compound	system	theory	remark	final-state energy relative to the isolated neutral dangling bond and gas-phase HF [eV]
a Si dangling bond (backed by three C) near the interface of SiO2 on 4H-SiC(1-100)	0.2 Å into the 4H-SiC from interface 1, total charge 0, reaction: Si• + HF → Si-F + H	RPBE	one path at one site in one model; the released atom ends up bonded, not free; the products have a lower arrangement; not checked against measurements	0.04